DFT results

[DFT-r2SCAN] interstitial H near the interface of SiO2 on Si(001) (model 2), 5.3 Å into the amorphous SiO2 from interface 1, bonded to 1 O at charge +1, bonded to 1 Si at charge -1 (remark: one site in one model; one charge is only metastable; the same calculation in HSE06 missed its lab check): transition level above valence band of Si (+1/0) = 1.06 eV
[DFT-HSE06] O vacancy near the interfaces of HfO2 over SiO2 on Si(110), in HfO2 (amorphous), distance 1.5 Å to the first SiO2–HfO2 boundary, interface 2, site with 3-fold hafnium coordination (remark: one site in one model; a lower structure may be missing; this method missed its lab check): transition level above valence band of Si (+2/+1) = 0.22 eV, transition level below conduction band of Si (+2/+1) = 0.90 eV, transition level above valence band of amorphous SiO2 (+2/+1) = 3.94 eV, transition level below conduction band of amorphous SiO2 (+2/+1) = 3.54 eV, transition level above valence band of amorphous HfO2 (+2/+1) = 3.03 eV, transition level below conduction band of amorphous HfO2 (+2/+1) = 2.52 eV
[TASK] N dangling bond (backed by two Si) near the interface of Si3N4 on Si(001), in the amorphous Si3N4, 4.1 Å away from interface 2 (remark: one site in one model; one charge is only metastable; the glass itself may hold the carrier; the same calculation in HSE06 missed its lab check): transition level above valence band of Si (0/-1) = -0.64 eV